We ran transition-state theory on optB88-vdW//r²SCAN+rVV10 on the reaction AlEt3 → AlEt2* + Et* (AlEt3 = triethylaluminium) at a full inhibitor layer of butanethiol (bound by BuSH → C4H9S* + ½ H2; 6.1 per nm²) on clean Cu(111) surface (A = 1.48 nm², P = 10 Pa) (remark: not checked against measurements; a higher saddle may lie on the way; a surface atom is drawn up, over an unknown barrier; an inhibitor lifts off the surface, over an unknown barrier; from a constrained structure, not a true saddle; includes a rearrangement of the surface; the inhibitors move aside, over an unknown barrier; the top may be a constrained point on the way into the layer; with estimated vibrations) and found that its log10 of the first-order rate constant for reaction of the adsorbed species, in s⁻¹, at 250 °C is -6.7.
When the reaction HfCl4 → HfCl3* + Cl* at a full inhibitor layer of FC6H4NH2 (bound by FC6H4NH2 + OH* → C6H5NF* + H2O; 3.3 per nm²), less one molecule per cell, on a-HfO2 with an OH site density of 6.7 sites/nm² (A = 1.19 nm², P = 10 Pa) is calculated with transition-state theory on ωB97M-V//r²SCAN+rVV10 (remark: not checked against measurements; one patch of a glass that a learned potential made; with estimated vibrations), the log10 of the first-order rate constant for reaction of the adsorbed species, in s⁻¹, at 250 °C is -1.2.
We ran transition-state theory on rev-vdW-DF2//r²SCAN+rVV10 on the reaction MoCl5 → MoCl4* + Cl* at a full inhibitor layer of butyltrihydroxysilane (bound by Si(nBu)(OH)3 → SiC4H11O3* + ½ H2; 5.2 per nm²) on bare Mo(110) (1.54 nm² cell, gas at 10 Pa) (remark: not checked against measurements; each molecule is taken to wait as the bound ion; from a constrained structure, not a true saddle; includes a rearrangement of the surface; the adsorbed precursor is ionized, so this holds only at about one per cell; the inhibitors move aside, over an unknown barrier; the reference layer relaxed to a lower form; the top may be a constrained point on the way into the layer; with estimated vibrations) and found that its log10 of the first-order rate constant for reaction of the adsorbed species, in s⁻¹, at 400 °C is -14.7.
When the reaction Co(C5H5)* + H2 → CoH(C5H5)* + H* (with that H on an atom that held the fragment) on amorphous SiO2 with 4.1 OH per nm², carrying the product of O-H* + CoCp2 → O-Co(C5H5)* + CpH (1.45 nm² cell, gas at 10 Pa) is calculated with transition-state theory on optB88-vdW//r²SCAN+rVV10 (remark: not checked against measurements; a spin crossing wasn't calculated; an unconfirmed saddle; one patch of a glass that a learned potential made; the precursor's own reaction is doubtful; the slab has a lower form; with estimated vibrations), the log10 of the first-order rate constant for reaction of the adsorbed species, in s⁻¹, at 250 °C is 1.7.